Crystal & Symmetry & Case & Theory & Result & observed \\
\hline
BaPd$_{2}$Se$_{4}$ & P2$_{1}$/m & (10-2) facet & r2SCAN meta-GGA & E$_{surf}$ 0.53 J m-2 & - \\
moganite (SiO2) & C2/c & - & r2SCAN meta-GGA & modulus of elasticity in shear 29 GPa; Young's modulus 64 GPa & SiO2 (amorphous): Young's modulus 73 GPa (bulk); SiO2 (amorphous, silica glass): shear modulus 31.2 GPa \\
stannite Cu2HgSiTe4 & I-42m & - & r2SCAN+rVV10 & bulk modulus 57 GPa & - \\
Mn$_{2}$Ni & Pnma & - & r2SCAN+rVV10 & surface energy for the energetically favored orientation and termination 2.07 J m-2; work function of the most stable termination of the lowest-energy surface 4.74 eV & - \\
Ti$_{8}$CO$_{4}$ & P-4m2 & - & r2SCAN meta-GGA & crystal density 5.09 g/cm^3; decomposition energy (negative if stable) 106 meV/atom; cohesive energy E$_{c}$ 6.22 eV/atom; DOS at E$_{F}$ 0.71 per eV per atom & - \\
Ti$_{3}$GaC$_{2}$ MAX phase & - & isolated Pd solute atom & r2SCAN meta-GGA & Pd solution enthalpy -0.26 eV; enthalpy of solution of Pd at saturation 0.55 eV; V(cell with one Pd solute) − V(pristine cell) 0.4 Å^3 & - \\
BaPd$_{2}$Bi$_{2}$ & P2$_{1}$/m & (103) facet & r2SCAN meta-GGA & work function φ 3.61 eV & - \\
ErRh4Ge6 & I-42m & - & r2SCAN meta-GGA & crystal density 8.81 g/cm^3; decomposition energy (negative if stable) 31 meV/atom; DOS at E$_{F}$ 0.30 per eV per atom & - \\
Ca4AsCl5 & C2/m & - & an estimate of Ce³⁺'s light (r2SCAN+U ΔSCF and a learned potential's force constants) & predicted Stokes shift ΔS of the Ce³⁺ activator 0.13 eV; estimated spectral width of each of the two luminescence bands of trivalent cerium at 300 K 140 meV & - \\
YGe$_{2}$ & Cmmm & (131) facet & r2SCAN meta-GGA & E$_{surf}$ 0.72 J m-2 & - \\
Sc$_{3}$SbTe$_{2}$ & Cmcm & - & r2SCAN+rVV10 & modulus of elasticity in shear 42 GPa; Young's modulus 106 GPa & - \\
Na4Ge2Te5 & P-1 & neutral Te vacancy & r2SCAN+rVV10 & net magnetic moment of the vacancy supercell relative to the pristine supercell 0.00 Bohr magnetons & - \\
ZnGa2SnN4 & I-42m & - & r2SCAN meta-GGA & mean atomic volume 12.4 A^3/atom & - \\
CaGeF$_{6}$ & Fm-3m & - & r2SCAN meta-GGA & formation energy per atom -3.29 eV/atom & - \\
Y2Te2S & Fddd & - & the study of doping limits (r2SCAN+rVV10, against HSE06's band edges) & p-type pinning level E$_{pin}$ − E$_{VBM}$ 0.36 eV; n-type pinning energy below the CBM -0.84 eV; lesser of the p-type doping limit above E$_{V}$ and the n-type doping limit below E$_{C}$ -0.84 eV & - \\
Au5Cd8 & I-43m & (110) surface & r2SCAN meta-GGA & E$_{surf}$ 0.74 J m-2 & - \\